Computed values

hydroxylated m-ZrO2(-111) with 4.5 × 10¹⁴ bridging OH/cm², reaction C4H10O3P* + H2 → BuPO3H2 + H* at a full inhibitor layer of butylphosphonic acid (bound by BuPO3H2 + OH* → PC4H10O3* + H2O; 4.5 per nm²), lateral cell area: 1.33 nm²; r2SCAN+rVV10 (remark: other bonds change too; the reference surface relaxed to a lower form); H–Zr bond length of the newly formed bond in the product: 2.07 Å